Within DD-PBE0 on HSE06 geometries, a vacancy–hydrogen defect pair (V_Al–H_i) in theta-Al2O3 (charge -1, spin 1/2, on the Al site with 4 O at a mean 1.77 Å, about Cs symmetry, nucleus: Al with 4 O at 1.75 to 1.80 Å, 3.13 Å from the atom with the most spin, mean of 2 alike) is found to have a quadrupole coupling constant C_Q(²⁷Al) of 5.81 MHz and a N↑ − N↓ in the atom's Voronoi cell of -0.001 electrons.
Within r2SCAN on HSE06 geometries, a scandium–yttrium defect pair (Sc_Al–Y_Al) in AlN (charge -1, spin 1/2, about C1 symmetry, nucleus: Al with 4 N at 1.85 to 1.90 Å, 3.16 Å from the atom with the most spin) is found to have a quadrupole coupling constant C_Q(²⁷Al) of -2.82 MHz and a N↑ − N↓ in the atom's Voronoi cell of 0.006 electrons.